DFT results

When Ti3AuGa2C2 (space group P63/mmc) is calculated with r2SCAN meta-GGA, the formation enthalpy is -0.69 eV/atom.
We ran r²SCANh on Bi8Ga15IrO36 (space group P2) and found that its total magnetic moment per atom is 0.00 μ_B/atom.
When Sr3Sc2Si3O12 (space group Ia-3d) is calculated with HSE06 hybrid DFT, the calculated direct band gap is 5.52 eV, the calculated density is 4.23 g/cm^3 and the decomposition energy (negative if stable) is 18 meV/atom.
When ScSnS2Br (space group Pnma) is calculated with r²SCAN+rVV10, the calculated E_gap is 1.32 eV.
We ran r2SCAN meta-GGA on a (012) slab of Bi2WO6 (space group P212121) and found that its surface energy γ is 0.44 J/m².
When Ca4IrO6 (space group R-3c) is calculated with r2SCAN meta-GGA, the Wulff shape flatness is 1 and the Wulff-averaged surface energy is 1.13 J/m².
When Cs2NiTe2 (space group Cmmm) is calculated with DD-r²SCANH with spin-orbit coupling, the calculated E_gap is 1.70 eV.
We ran r²SCAN+rVV10 on full-Heusler Fe2NbGa and found that its average volume per atom is 13.4 Å^3/atom.
When the (0001) surface of Na3LaAs2 (space group P-3m1) is calculated with r2SCAN meta-GGA, the ionization energy is 2.50 eV.
We ran r2SCAN meta-GGA on a (30-31) slab of La3Mg3Ni2Zn (space group P-62m) (spin polarization neglected) and found that its surface energy γ is 0.94 J/m².
We ran r²SCAN+rVV10 on a (11-20) slab of PaOF3 (space group R-3c) and found that its ionization energy is 9.32 eV.
When Cs2SnSeS2 (space group C2/m) is calculated with r²SCAN+rVV10, the average volume per atom is 36.7 Å^3/atom.
We ran r2SCAN meta-GGA on a (100) slab of Ti5NbC4 (space group C2/m) and found that its workfunction is 3.55 eV.
We ran r2SCAN meta-GGA on CuCd3InS5 (space group C2) and found that its calculated density is 4.74 g/cm^3, its decomposition energy (negative if stable) is 35 meV/atom and its cohesion energy is 3.13 eV/atom.
When Ni45Ag14Ge16 (space group P-3) is calculated with r2SCAN meta-GGA, the average volume per atom is 12.3 Å^3/atom.
We ran r²SCANh on SmTiO2N (space group Pc) (remark: 4f levels left out) and found that its calculated E_gap is 2.90 eV.
We ran r2SCAN meta-GGA on Ta11TcGe24 (space group C222) and found that its lowest optical phonon frequency at Γ is 76 1/cm and its highest zone-centre vibrational wavenumber excluding the longitudinal-optical (LO) shift is 256 1/cm.
When a (111) slab of PtInSn (space group F-43m) is calculated with r2SCAN meta-GGA, the surface energy γ is 0.81 J/m².
When Ta5Ge4 (space group I4/m) is calculated with r2SCAN meta-GGA, the calculated density is 11.79 g/cm^3, the decomposition energy (negative if stable) is 265 meV/atom, the cohesion energy is 6.25 eV/atom and the D(E_F) is 0.63 per eV per atom.
We ran r²SCAN+rVV10 on P28S5 (space group Pc) and found that its interlayer slip barrier per unit area is 1.64 meV/Å².
When Hf2CuGe2PS (space group P4/nmm) is calculated with r2SCAN meta-GGA, the bulk modulus K is 139 GPa.
When a (112) slab of FeB (space group I41/amd) is calculated with r2SCAN meta-GGA, the workfunction is 5.03 eV. When FeB (Pnma) is measured, the work function is 3.6 eV.
When LiCoAl2 (space group Fm-3m) is calculated with r2SCAN meta-GGA, the calculated density is 4.04 g/cm^3, the decomposition energy (negative if stable) is 58 meV/atom, the cohesion energy is 3.68 eV/atom and the D(E_F) is 0.46 per eV per atom.
When Mg8Ni7Ru2Rh7In8 (space group P-4m2) is calculated with r2SCAN meta-GGA, the calculated density is 8.41 g/cm^3, the decomposition energy (negative if stable) is 35 meV/atom, the cohesion energy is 3.96 eV/atom and the D(E_F) is 0.33 per eV per atom.
We ran HSE06 hybrid DFT on CaYScHfO6 (space group Pc) and found that its calculated E_gap is 6.35 eV.
We ran r²SCANh on Si15C16P (space group Pm) and found that its formation enthalpy is -0.22 eV/atom.
When Sb7O6F3 (space group R3m) is calculated with G0W0 from r²SCAN (with r²SCAN's spin-orbit coupling added), the calculated direct QP gap (G₀W₀+SOC) is 3.43 eV and the smallest vertical gap minus band gap by single-shot GW including spin-orbit effects is 0.05 eV.
When InAlO3 (space group Pnma) is calculated with r2SCAN meta-GGA, the formation enthalpy is -2.53 eV/atom.
We ran r2SCAN meta-GGA on TiFe2Co2Ni (space group P4/nmm) and found that its formation enthalpy is -0.21 eV/atom.
We ran r²SCAN+rVV10 on Sr4Bi3F17 (space group R-3) and found that its bulk modulus K is 82 GPa.
When Cu2HgTeI2 (space group Cmc21) is calculated with HSE06 with spin-orbit coupling, the HSE06 direct–fundamental gap difference including SOC is 0.00 eV and the HSE06 energy gap without minus with spin-orbit interaction is 0.27 eV.
When a (001) slab of CsKWS4 (space group Pnma) (against: water) is calculated with r²SCAN+rVV10, the semilocal ionisation potential IP = E_vac − E_V is 5.36 eV and the semi-local DFT electron affinity (EA) is 3.25 eV.